Computed values

According to QSGW, RbK2LiGe3Si (Pmn2_1, no. 31) has a calculated band gap of 2.58 eV.
According to HSE06, CuZnIn (Imma, no. 74) has a calculated band gap of 0.00 eV.
At the r²SCAN level, AgWOF5 (C2/c, no. 15) shows a calculated band gap of 2.37 eV.
According to r²SCAN, TiMn7Ni8As8 (F-43m) has a calculated band gap of 0.00 eV.
According to r2SCAN+rVV10, Sn2SiO4 (P2) has a calculated band gap of 1.33 eV.
At the r²SCAN level, ZrMnSi (Pnma, no. 62) shows a calculated band gap of 0.00 eV.
At the r²SCAN level, PdGa2O3 (P2_1, no. 4) shows a calculated band gap of 0.00 eV.
According to HSE06, Ni2SnO4 (Fd-3m) has a calculated band gap of 2.21 eV.
At the r2SCANh level, La4NiMn3O12 (R-3, no. 148) shows a calculated band gap of 1.20 eV.
At the HSE06 level, BiAl3Te3 (C2221) shows a calculated band gap of 1.73 eV.
At the r2SCAN+rVV10 level, CuZnCoFeS4 (P2, no. 3) shows a calculated band gap of 0.32 eV.
According to r²SCAN, VCrCo2Si2 (Pmn2_1, no. 31) has a calculated band gap of 0.00 eV.
At the HSE06 level, Na11LiCd6Ge6S24 (P1, no. 1) shows a calculated band gap of 3.48 eV.
At the r²SCAN level, Ge5RuO12 (Cmmm) shows a calculated band gap of 1.22 eV.
According to r²SCAN, Y3SnH4 (P4/mmm, no. 123) has a calculated band gap of 0.00 eV.
According to r2SCAN+rVV10, CuNiFeKrS4 (P1, no. 1) has a calculated band gap of 0.00 eV.
According to r²SCAN, bixbyite-type Tm2S3 (remark: 4f levels left out) has a calculated band gap of 2.64 eV. Measurements on Tm2S3 (cubic) find a band gap of 2.43 eV.
According to r²SCAN, Y7Si3 (P6_3mc, no. 186) has a calculated band gap of 0.00 eV.
According to r2SCAN+U, MnGaBO5 (P21/c) has a calculated band gap of 2.09 eV.
At the HSE06 level, KNbO2 (P6_3/mmc, no. 194) shows a calculated band gap of 1.88 eV.
According to DD-RSH-CAM with spin-orbit coupling, Tl2Cd3Te4 (P-4m2, no. 115) has a calculated band gap of 1.32 eV.
According to r2SCAN+rVV10, K2SiC23N(PF6)F6 (P1, no. 1) has a calculated band gap of 0.25 eV.
At the r²SCAN level, LiMg2CoFeS5 (C2, no. 5) shows a calculated band gap of 0.70 eV.
According to r2SCAN+rVV10, WMo2O7 (P6_3, no. 173) has a calculated band gap of 0.31 eV.
At the HSE06 level, CrSeBr (F-43m, no. 216) shows a calculated band gap of 2.08 eV.
According to r2SCAN+U+rVV10, BiMnF6 (P-1, no. 2) has a calculated band gap of 1.36 eV.
At the r2SCAN+rVV10 level, Fe4SnSe3S2 (P1, no. 1) shows a calculated band gap of 0.42 eV.
According to r²SCAN, CaAu (Cmcm, no. 63) has a calculated band gap of 0.00 eV.
At the r2SCANh level, CrOsO4 (P21/c) shows a calculated band gap of 1.32 eV.
According to HSE06, CrSi2N4 (Fd-3m) has a calculated band gap of 2.27 eV.
At the r2SCAN+rVV10 level, Y3BiO6 (Ibca, no. 73) shows a calculated band gap of 3.26 eV.
At the r²SCAN level, SrGe2O4 (P2_1/c, no. 14) shows a calculated band gap of 4.08 eV.